First-principles data

When CdSnAsSb (Cc, No. 9) (uniaxially strained by -2% along [001]) is calculated with r²SCAN, the energy relative to the unstrained cell is 2.532 meV/atom and the uniaxial stress, positive in tension is -1.233 GPa.
When Ga2ScAl3N4P2 (Cm, No. 8) (ε_biax = -1% in the (001) plane) is calculated with N12, the energy relative to the unstrained cell is 1.988 meV/atom and the mean in-plane stress, positive in tension is -2.212 GPa.
When beta-magnesium pyrovanadate (uniaxially strained by -0.5% along [010]) is calculated with r2SCAN+rVV10, the energy relative to the unstrained cell is 0.101 meV/atom and the uniaxial stress, positive in tension is -0.564 GPa.
When Mg2FeH6 (Fm-3m) (+2.25% shear strain between [110] and [001]) is calculated with PBEsol, the energy relative to the unstrained cell is 0.717 meV/atom and the shear stress is 1.444 GPa.